Calculated properties

compound & method & median energy of the optical transitions [eV] \\
\hline
ST12 silicon & HSEsol & 3.595 \\